Si [Fd-3m, no. 227], iron replacing silicon at the Shockley partial of 30° character, Burgers vector 1/6⟨112⟩, line along ⟨110⟩, glide plane (111), core structure: glide set, with its core atoms paired along the line, one defect per 15.4 Å of line / r²SCAN / distance between Fe and its closest neighboring atom at the core, charge -1 2.34 angstrom / Löwdin charge on Fe at the dislocation core in charge state -1 0.75 e / m_Hirshfeld(Fe) at the dislocation core, q = -1 2.65 μ_B / distance of the lowest-energy site from the dislocation core centre, charge state -1 2.0 angstrom / excess Voronoi cell volume in the defect-free core at its preferred segregation site (charge state -1) 8.2 %
bare TiN(100) surface, surface Ti atom (bonded to H and 5 N; 0.1 Å above the adsorbate-free surface's top heavy atom) beside reacted HCl (split into Cl (on Ti) and H (on Ti)), coverage 0.86 per nm² / r2SCAN ΔSCF on r2SCAN+rVV10 geometries (remark: its lab check passed, but had no case like this; its calibration, in a metal, may not carry over; other products may be lower) / Ti 2p3/2 XPS peak position on a Fermi-referenced binding-energy scale calibrated with one measured line 455.03 eV
SiHF3 adsorbed on the Ir(111) surface / detailed balance with unit sticking on optB88-vdW//rev-vdW-DF2 (remark: the same calculation in rev-vdW-DF2 missed its lab check on binding energies) / log₁₀ of the desorption rate coefficient in s⁻¹ at 200 °C 12.5 / log₁₀ of the desorption rate coefficient in s⁻¹ at 300 °C 12.8 / log₁₀ of the desorption rate coefficient in s⁻¹ at 400 °C 13.0
SiH2N(C(CH3)(NCH(CH3)2))(CH(CH3)2) on the Co/Si-terminated CoSi(100) surface / r2SCAN+rVV10//rev-vdW-DF2 (remark: the same calculation in rev-vdW-DF2 missed its lab check; the slab's lower magnetic state isn't used) / formation energy relative to CH4(g), NH3(g), SiH4(g) and H2(g) 4.69 eV
the intermediate in the aqueous cleavage of the Si-F bond of SiH2(SiH3)-F (a cluster model of silicon after a halogen's etch) by OH⁻, 3 further explicit waters, etchant at 1 mol/L, associative path; at this point: adduct / B3LYP-D4/C-PCM / r(Si–F_leaving) 1.868 angstrom / silicon–oxygen distance in the new bond 1.808 angstrom / angle between the newly formed bond and the leaving-group bond 175 deg
transition state in the aqueous cleavage of the P-O bond of PO(OH)2-OPO(OH)2 (a cluster model of phosphosilicate glass) by water (helped by H3PO4), 3 further explicit waters, etchant at 1 mol/L, direct path with no adduct; at this point: P-O forms, P-O breaks and 2 H transfers / B3LYP-D4/C-PCM / r(P–O_leaving) 2.297 angstrom / magnitude of the unstable-mode frequency 187 cm-1 / r(P–O, forming) 2.446 angstrom / ∠(incoming group···central atom–leaving group) 177 deg
gas-phase reaction PtCpMe3 → PtCpMe2 + Me / PBE0-D3(BJ) (remark: not checked against measurements) / reaction enthalpy for bond cleavage at 298 K 212.0 kJ mol⁻¹ / reaction entropy at 298 K and 1 bar 167 J/(mol K)
clean α-MoO3(010) surface with an adsorbed W_4 cluster, lowest form found, unreacted with the surface / PBEsol (remark: the same calculation in r2SCAN+rVV10 missed its lab check; an atom lies within the surface; a larger cell may hold a lower, longer shape; rests on an intact structure that is metastable against reacting with the surface) / E/atom above the bulk metal 1.31 eV / cohesive energy per atom of the adsorbed cluster, including its bonding to the surface, vs. free atoms (positive = bound) 7.84 eV / fragmentation energy, N → 2 + 2 atoms, both fragments adsorbed -0.18 eV
single Sn atom on free-standing ML 1T-HfS2 with a top-bottom S vacancy pair at the shortest possible separation, at the transition state for passing through / r2SCAN+rVV10 / atom-to-midplane distance of the sheet 0.00 angstrom / Bader charge of Sn -0.53 e / shortest Sn-Hf distance 2.65 angstrom / energy cost of deforming the sheet 1.93 eV
two-dimensional GeS monolayer with the SnS-type lattice, at -1% biaxial strain, relaxed from a polar start / LDA (remark: not checked against measurements) / Ev vs. top-surface vacuum level -4.506 eV / E_CBM − E_vac (top side) -3.509 eV
bulk Si (Fd-3m) containing Te_Si defects at a site fraction of 0.781% (3.9×10²⁰ cm⁻³), periodic array of neutral dopants, at the undoped r2SCAN lattice, no spin-orbit coupling / TASK on r2SCAN geometries (remark: the same calculation in HSE06 missed its lab check) / theoretical Eg(charged) − Eg(neutral) for the undoped host with as many extra electrons in jellium -0.018 eV / Drude effective mass of the pure host with as many conduction electrons on a homogeneous positive background 0.347 m0 / unscreened plasma frequency of the undoped host with the same number of electrons in a jellium background 1.75 eV
alpha-quartz SiO2 [P3221], Cr on Si's site, charge +1, spin 1/2, about C2 symmetry, nucleus: O with 2 Si at 1.60 to 1.62 Å, 3.98 Å from the atom with the most spin, mean of 2 alike / PBEsol on HSE06 geometries / ¹⁷O A_iso -1.30 MHz / anisotropic ¹⁷O hyperfine coupling constant b (A∥ = a + 2b) 0.30 MHz / oxygen-17 quadrupole coupling constant (QCC) -5.06 MHz / site spin magnetisation (Voronoi-cell integration) -0.001 electrons
fluorinated bixbyite In2O3(111), with 3.4 F per nm², reaction In(NMe2)3* → In vacancy + In(NMe2)3(g) at a top In atom (originally bonded to 3 O and 3 F), 1.78 nm² cell / r2SCAN+rVV10 (remark: not checked against measurements; a state may be metastable) / energy change on desorption of the etch product 5.03 eV
HfO2:Nd (Pca2₁, 12.5% cation-site substitution, 3.12% of O sites vacant for charge balance), stress-free, one quasi-random Hf28Nd4O62 cell, uniform polarization reversal with oxygen crossing the cation planes, through Pbcm / r2SCAN+rVV10 (remark: the polar phase is strongly distorted; includes an atom's hop to another site) / mean distance moved by the anions relative to the cations 0.828 angstrom / effective anion charge averaged over the switching path -2.00 e
the aqueous cleavage of the Al-N bond of Al(OH)2(H2O)-NHAl(OH)2(H2O) (a cluster model of AlN) by HCl, 3 further explicit waters, etchant at 1 mol/L, its parts already together, a path on which the metal first binds the new group / LC-ωPBE-D3(BJ)/SMD//B3LYP-D4 (remark: this method missed its lab check; the change with temperature is unreliable; the metal has fewer neighbors than in many solids, so may react far more easily than its film; the metal may hold too few waters; ωB97M-V's barriers on metals are below measured ones; forms with a further bridge, which can be much lower, were left out) / lg(k/s⁻¹) per bond from Eyring theory at 80 °C and c(preassociated etchant) = 1 mol/L 4.8
Σ29 (423)[11-2] symmetric tilt grain boundary in fluorite CoSi2 / RPBE (remark: not checked against measurements; may include another fault beside the boundary; a lower structure may exist) / work of separation into two free surfaces 2.19 J/m²
single Ni atom on suspended 1H-MoS2 monolayer with a 21.8° 5-7 tilt grain boundary having S-S bonds, where it lands, in a periodic sheet of 120 atoms / HSE06+rVV10 on r2SCAN+rVV10 geometries (remark: the cell has a second, opposite boundary) / absolute HOMO level on the vacuum scale, atom side -5.80 eV / LUMO level, with the atom-side vacuum level as zero -5.43 eV
Σ11 (995)/(-3 -3 13) ATGB (tilt axis [1-10]) in fcc-Rh / r²SCAN (remark: not checked against measurements) / single-crystal cleavage work parallel to the boundary planes 5.21 J/m²
otherwise clean GaN(10-10) surface, reaction H* + H* → H2(g) (recombinative desorption) at two bonded surface atoms (Al-H and N-H), 1.32 nm² cell / transition-state theory on ωB97M-V//r2SCAN+rVV10 (remark: r2SCAN+rVV10 missed its lab check on barriers) / lg(k/s⁻¹) at 700 °C 2.8 / lg(k/s⁻¹) at 900 °C 4.6 / lg(k/s⁻¹) at 1100 °C 5.9
Ti vacancy in a stack of monoclinic HfO2(010) between TiN(001) electrodes, in the electrode's outer plane at interface 1, at a site bonded to 5 N + 1 O, 9.4×10¹³ per cm² / r²SCAN (remark: one site in one model; only its sign was checked against measurements) / electron injection barrier shift (positive = EWF increase) 0.42 eV
Cu3Sn [P63/mmc, no. 194] / r2SCAN + SOC (remark: not checked against measurements) / ħ²ω_p² (Drude, E ∥ a) 53.0 eV² / (ħω_p,c)² 53.4 eV²
reaction Ge(OH)2⁺(g) → Ge(OH)(g) + OH⁺(g) / ωB97M-V//ωB97X-D3(BJ) (remark: not checked against measurements) / dissociation energy D_0 7.78 eV
Al5W [P6322, no. 182], randomly distributed Al_W substitutional defects, 6.2 per 100 lattice sites, or 38% of the W sites / LDA on PBEsol geometries / Fermi-level DOS per atom 0.36 states/(eV atom)
gaseous SiH3(Me-amd), name: (N,N'-dimethylacetamidinato)silane / ωB97M-V//ωB97X-D3(BJ) / ΔE_relax (cation, neutral geometry → rearranged cation geometry) -1.04 eV